Computed values

ZrBi intermetallic (Cmcm) by r2SCAN => product of resistivity and electron mean free path along the least favourable axis 39.4 ×10⁻¹⁶ Ω m²